Calculated properties

Task: estimate the PBEsol result for the (001) surface of Ni3Al4 [C2/m] (9.1 Å film).
Answer: D(E) averaged from about 0.2 eV below to about 0.2 eV above E_F 0.556 states/eV per atom

Q: What does PBE give for a (100) slab of NiGe (nickel germanide) (t ≈ 8 Å, outermost Ge atoms replaced with Si) (remark: doubtful)?
A: The D(E) averaged from about 0.2 eV below to about 0.2 eV above E_F is 0.583 states/eV per atom.

Task: estimate the PBE result for a (111) slab of LaBi₃ (around 9 Å in thickness) (remark: doubtful).
Answer: D(E) averaged from about 0.2 eV below to about 0.2 eV above E_F 0.553 states/eV per atom

Task: estimate the PBE result for a (112̄0)-oriented surface of rhombohedral Ca₂N (dicalcium nitride) [R3̄m] (slab thickness = 8.9 Å).
Answer: D(E) averaged from about 0.2 eV below to about 0.2 eV above E_F 0.254 states/eV per atom

Task: estimate the LDA result for a (100)-oriented tetragonal HfCoNiSi₂ surface [I4̄m2] (slab thickness = 5.5 Å).
Answer: D(E) averaged from about 0.2 eV below to about 0.2 eV above E_F 0.958 states/eV per atom, spin polarisation of the electronic states near the Fermi level -1.24 % and maximum local spin moment 0.050 μ_B

Task: estimate the LDA result for a (100)-oriented tetragonal BaFe₂PAs surface [I4mm] (slab thickness = 7.7 Å) (remark: doubtful).
Answer: D(E) averaged from about 0.2 eV below to about 0.2 eV above E_F 1.464 states/eV per atom

Task: estimate the PBE result for a (112̄0)-oriented rhombohedral CoNiSi₄ surface [R3̄m] (slab thickness = 3.7 Å).
Answer: D(E) averaged from about 0.2 eV below to about 0.2 eV above E_F 0.479 states/eV per atom

Q: What does WC give for a (001) slab of TiC (titanium carbide) (t ≈ 9 Å, outermost Ti atoms replaced with Hf)?
A: The D(E) averaged from about 0.2 eV below to about 0.2 eV above E_F is 0.184 states/eV per atom.

Task: estimate the LDA result for a (111) slab of W (tungsten) (around 7 Å in thickness).
Answer: D(E) averaged from about 0.2 eV below to about 0.2 eV above E_F 0.948 states/eV per atom

Task: estimate the PBE result for a (001)-oriented orthorhombic RuNi₃ surface [Pmmn] (slab thickness = 8.6 Å).
Answer: D(E) averaged from about 0.2 eV below to about 0.2 eV above E_F 2.054 states/eV per atom

Q: What does PBEsol give for a (010)-oriented monoclinic Ag₂CuAl surface [Cm] (slab thickness = 5.9 Å)?
A: The D(E) averaged from about 0.2 eV below to about 0.2 eV above E_F is 0.267 states/eV per atom.

Task: estimate the PBE result for TiNbO4 [I-4m2].
Answer: D(E) averaged from about 0.2 eV below to about 0.2 eV above E_F 0.589 states/eV per atom, spin polarisation of the electronic states near the Fermi level 70.39 % and maximum local spin moment 0.351 μ_B